First-principles data

When an In atom (bonded to 5 O; 3.74 Å from the defect) at an O vacancy (charge 0; the missing O was bonded to 1 In, 1 Ga and 2 Zn; nearest metals Ga at 1.5 Å, Zn at 1.5 Å, In at 2.2 Å, Zn at 2.5 Å and Zn at 3.6 Å) in amorphous InGaZnO4 cooled from the melt at 3 K/ps is calculated with r²SCAN (remark: not checked against measurements; a learned potential made the glass; with the core hole its sign may differ), the initial-state chemical shift of the In 1s binding energy from its mean in the defect-free film is -0.04 eV and the change in the atom's initial-state In 1s binding energy on introducing the defect is -0.07 eV.